Computed values

According to optB88-vdW//rev-vdW-DF2, the reaction SiH3N(CH3)2* → N(CH3)2* + SiH3* on Si-terminated NbSi2(10-12) precovered with 3.9 N(CH3)2 per nm² (cell cross-section 1.53 nm^2) (remark: the same calculation in rev-vdW-DF2 missed its lab check on clean surfaces' barriers; the layer rearranges into a higher form than its reference, and a lower one may exist; the barrier may be far too high, as the top wasn't joined to the reactant; a lower path, on which other bonds change too, may exist; no saddle, as the path falls straight to the products) has an energy of the proposed path's top relative to the gas-phase reactant of 0.95 eV.
According to optB88-vdW//rev-vdW-DF2, the reaction AlH2(EtCp)* → AlH2* + (EtCp)* on Al-terminated NiAl(100) (remark: the same calculation in rev-vdW-DF2 missed its lab check; the barrier may be far too high, as the top wasn't joined to the reactant; no saddle, as the path falls straight to the products) has an energy of the proposed path's top relative to the gas-phase reactant of -3.20 eV.
According to r²SCAN+rVV10//rev-vdW-DF2, the dissociation of adsorbed Co(CO)4 into adsorbed Co(CO)3 and CO on the Al/Co-terminated CoAl(110) surface already bearing 4.4 CO per nm² (cell cross-section 0.91 nm^2) (remark: the same calculation in rev-vdW-DF2 missed its lab check on clean surfaces' barriers; no saddle, as the path falls straight to the products; the slab's lower magnetic state isn't used) has an energy of the proposed path's top relative to the gas-phase reactant of -3.62 eV.
At the RPBE//rev-vdW-DF2 level, the reaction Ru(C6H6)(chd)* → Ru(C6H6)* + chd* on Al-terminated RuAl(100) precovered with 22.3 Ru per nm² (1.61 nm² cell, chd: 1,3-cyclohexadiene) (remark: the search may have missed a lower arrangement of the layer; no saddle, and the path may rise further) shows an energy of the proposed path's top relative to the gas-phase reactant of -2.47 eV.